| crystal | symmetry | system | functional | remark | result |
|---|---|---|---|---|---|
| Heusler Co$_{2}$MnGe | - | $\mathrm{Vac_{Co}}^{0}$, in the cobalt-rich limit | r2SCAN | - | unrelaxed formation energy 1.35 eV; change of net moment -2 μB |
| BiSbTe$_{3}$ | P2/m, No. 10 | $\mathrm{Vac_{Bi}}^{0}$, in the bismuth-rich limit | r²SCAN+rVV10 | - | unrelaxed formation energy 1.99 eV |
| Ba$_{4}$In$_{2}$Te$_{2}$S$_{5}$ | P4/mbm, No. 127 | $\mathrm{Vac_{S}}^{0}$, 8k site at (0.34, 0.84, 0.2), S-rich conditions | r²SCAN+rVV10 | - | unrelaxed formation energy 3.48 eV; change of net moment 0.0 μB |
| Sr3Au8Ge3 | Pnnm | neutral Ge vacancy, site 2d at 0 0.5 0.5, Ge-rich | r2SCAN | - | unrelaxed formation energy 0.88 eV |
| La$_{3}$TiSb$_{5}$ | P6$_{3}$/mcm, No. 193 | $\mathrm{Vac_{Ti}}^{0}$, in the titanium-rich limit | r²SCAN+rVV10 | - | unrelaxed formation energy 2.75 eV; change of net moment 0.0 μB |
| LaPd$_{5}$ | P6/mmm, No. 191 | $\mathrm{Vac_{Pd}}^{0}$, 2c site (1/3, 2/3, 0), Pd-rich conditions | r2SCAN | - | unrelaxed formation energy 1.14 eV; change of net moment 0.0 μB |
| YBO$_{3}$ | Cmcm, No. 63 | $\mathrm{Vac_{O}}^{0}$, O-rich growth conditions, 4c site at fractional coordinates (0, 0.88, 0.25) | r2SCAN | - | unrelaxed formation energy 6.60 eV; change of net moment 0.0 μB |
| LiCr$_{2}$TiSe$_{6}$ | P$\bar{3}$m1, No. 164 | $\mathrm{Vac_{Se}}^{0}$, Wyckoff 2d, x = 1/3, y = 2/3, z = 0.1, selenium-rich growth | r²SCAN+rVV10 | - | unrelaxed formation energy 2.12 eV; change of net moment 1.3 μB |
| Li$_{6}$UO$_{6}$ | R$\bar{3}$m, No. 166 | $\mathrm{Vac_{Li}}^{0}$, in the lithium-rich limit | r2SCAN | - | unrelaxed formation energy 5.11 eV; change of net moment 1 μB |
| PrV$_{2}$Al$_{20}$ | Fd$\bar{3}$m, No. 227 | $\mathrm{Va_{V}}^{0}$, in the vanadium-rich limit | r2SCAN | - | unrelaxed formation energy 2.27 eV; change of net moment without 4f moments 0.0 μB |
| SrSe$_{3}$ | P$\bar{4}$2$_{1}$m, No. 113 | $\mathrm{Vac_{Sr}}^{0}$, in the strontium-rich limit | r²SCAN+rVV10 | - | unrelaxed formation energy 6.52 eV |
| Y5Mg8Cu5 | Pmma | neutral Mg vacancy, site 2f at 0.25 0.5 0.54, Mg-rich | r2SCAN | ends as Cu on Mg's site beside a vacancy of Cu | unrelaxed formation energy 1.69 eV; change of net moment 0.0 μB |